{"formula": "NbV3(PO4)6", "sg": "P1", "xc": "r2SCAN+U", "electron effective mass in a direction tilted 9 degrees from the c axis [mₑ]": 13, "electron mass 25° off the [011] direction [mₑ]": 41}
{"formula": "AgInW2O8", "sg": "P2/c", "xc": "r2SCAN", "electron effective mass at 17° from c* [mₑ]": 3.1, "electron effective mass along b [mₑ]": 3.7, "m_e* at 17° from a [mₑ]": 7.6}
{"formula": "IrSe2F", "sg": "C2/m, No. 12", "xc": "r2SCAN", "electron mass 14° off the [101] direction [mₑ]": 0.29, "electron effective mass along b [mₑ]": 0.33, "electron mass 5° off the [10−1] direction [mₑ]": 1.0}
{"formula": "SrAu2S2", "sg": "I41/amd", "xc": "r2SCAN+rVV10", "effective mass of electrons in the (001) plane [mₑ]": 0.64, "effective mass of electrons along the crystallographic c axis [mₑ]": 0.28}
{"formula": "Cs2Cu3VF12", "sg": "C2/m", "xc": "r2SCAN+U", "electron effective mass along b [mₑ]": 1.9, "m_e* at 2° from a [mₑ]": 7.2}
{"formula": "Rh2UO6", "sg": "P42/mnm", "xc": "r2SCAN", "effective mass of electrons in the (001) plane [mₑ]": 15}
{"formula": "Ag2NaBr2Cl", "sg": "Cmc2_1, No. 36", "xc": "r2SCAN+rVV10", "effective mass of electrons along the crystallographic c axis [mₑ]": 0.34, "electron effective mass along b [mₑ]": 0.35, "electron effective mass m_e* along the a direction [mₑ]": 0.36}
{"formula": "Ir3Ba2SbO12", "sg": "C2, No. 5", "xc": "r2SCAN", "m_e* at 5° from a [mₑ]": 1.0, "electron effective mass along b [mₑ]": 1.6, "electron effective mass at 5° from c* [mₑ]": 2.3}
{"formula": "CrNa6Cl8", "sg": "I4/mmm, No. 139", "xc": "r2SCAN+U", "effective mass of electrons in the (001) plane [mₑ]": 3.6}
{"formula": "NaTlIn2Cl4", "sg": "P2/m", "xc": "r2SCAN+rVV10", "electron mass 5° off the [10−1] direction [mₑ]": 0.43, "electron effective mass along b [mₑ]": 0.55, "electron mass 4° off the [101] direction [mₑ]": 0.61}
{"formula": "WVAlO6", "sg": "P-31c, No. 163", "xc": "r2SCAN+U", "effective mass of electrons in the (001) plane [mₑ]": 2.6, "effective mass of electrons along the crystallographic c axis [mₑ]": 4.4}
{"formula": "Cu3Na2O4", "sg": "C2/m, No. 12", "xc": "r2SCAN", "electron effective mass along b [mₑ]": 1.9, "electron effective mass in a direction tilted 3 degrees from the c axis [mₑ]": 2.2, "electron effective mass at 3° from the normal to the bc plane [mₑ]": 10}
{"formula": "C18H10FeN6Pd", "sg": "Pnnm, No. 58", "xc": "r2SCAN+rVV10", "electron effective mass along b [mₑ]": 1.5, "effective mass of electrons along the crystallographic c axis [mₑ]": 3.8, "electron effective mass m_e* along the a direction [mₑ]": 4.7}
{"formula": "PdZn2K3F9", "sg": "P-3m1, No. 164", "xc": "r2SCAN", "effective mass of electrons in the (001) plane [mₑ]": 2.5, "effective mass of electrons along the crystallographic c axis [mₑ]": 4.4}
{"formula": "PaKOS2", "sg": "P4/mmm, No. 123", "xc": "r2SCAN", "effective mass of electrons in the (001) plane [mₑ]": 3.1, "effective mass of electrons along the crystallographic c axis [mₑ]": 24}
{"formula": "SnMn2MgO6", "sg": "R3, No. 146", "xc": "r2SCAN+U", "effective mass of electrons in the (001) plane [mₑ]": 1.8, "effective mass of electrons along the crystallographic c axis [mₑ]": 1.1}